First-principles data

At the DFT (r2SCAN) level, an As substitutional on Ga in β-gallia (space group C2/m) (net charge +2, at the Ga lattice position having 4 O atoms 1.84 to 1.87 Å away) (remark: such values missed their lab check, which had only other elements) shows a Ga 2p binding-energy shift from the defect-free crystal in the initial-state approximation (average of 2 atoms 3.1 Å from the defect center) of 1.02 eV, an initial-state Ga 2p core-level binding energy shift relative to the pristine crystal for an atom 3.3 Å from the defect center of 0.72 eV and a Ga 2p binding-energy shift from the defect-free crystal in the initial-state approximation (average of 2 atoms 3.4 Å from the defect center) of 0.85 eV.
According to DFT (r2SCAN), N on O's site in InGaZnO4 (space group P2/m) (Ga and Zn ordered in rows, charge -1, on the O site with 2 Ga at 1.90 Å and 2 Zn at 1.99 to 2.34 Å) (remark: such values missed their lab check, which had only other elements) has a Ga 2p binding-energy shift from the defect-free crystal in the initial-state approximation (average of 2 atoms 1.9 Å from the defect center) of -0.66 eV, an initial-state Zn 2p core-level binding energy shift relative to the pristine crystal for an atom 1.9 Å from the defect center of -0.51 eV, an initial-state Zn 2p core-level binding energy shift relative to the pristine crystal for an atom 2.1 Å from the defect center of -0.78 eV and an initial-state Ga 2p core-level binding energy shift relative to the pristine crystal for an atom 3.9 Å from the defect center of -0.45 eV.
According to DFT (r2SCAN), Si on Ga's site next to a vacancy of As in zinc-blende GaAs (space group F-43m) (charge 0) (remark: such values missed their lab check, which had only other elements; one k-point can split like atoms by about 0.3 eV) has an initial-state Ga 2p core-level binding energy shift relative to the pristine crystal for an atom 5.8 Å from the defect center of -0.19 eV.
At the DFT (r2SCAN) level, As on N's site next to interstitial Ga in wurtzite GaN (space group P63mc) (charge +1) (remark: such values missed their lab check, which had only other elements) shows an initial-state Ga 2p core-level binding energy shift relative to the pristine crystal for an atom 1.2 Å from the defect center of 0.97 eV, a Ga 2p binding-energy shift from the defect-free crystal in the initial-state approximation (average of 2 atoms 2.2 Å from the defect center) of 0.59 eV, an initial-state Ga 2p core-level binding energy shift relative to the pristine crystal for an atom 2.7 Å from the defect center of 0.57 eV, an initial-state Ga 2p core-level binding energy shift relative to the pristine crystal for an atom 2.8 Å from the defect center of 1.01 eV, an initial-state Ga 2p core-level binding energy shift relative to the pristine crystal for an atom 3.3 Å from the defect center of 0.44 eV and an initial-state Ga 2p core-level binding energy shift relative to the pristine crystal for an atom 3.5 Å from the defect center of 0.68 eV.